Computed values

We ran LDA on AuCuPd₄Sn₂ (space group Pmmm) and found that its mean density of states in a window of roughly ±0.2 eV centred on E_F is 0.597 states/eV per atom.
We ran PBEsol on CaCuGa₂Pd (space group I4̄m2) (at 7.5 GPa) and found that its mean density of states in a window of roughly ±0.2 eV centred on E_F is 0.485 states/eV per atom.
We ran OFR2 on Ba₂Pd₂Pt₂Sb₃ (space group I4̄m2) and found that its mean density of states in a window of roughly ±0.2 eV centred on E_F is 0.413 states/eV per atom.
When Ag₃Ti₂ (space group I4/mmm) (at 15 GPa) is calculated with HSEsol, the mean density of states in a window of roughly ±0.2 eV centred on E_F is 0.408 states/eV per atom, the near-E_F spin polarization is -2.80 % and the maximum local spin moment is 0.860 μB.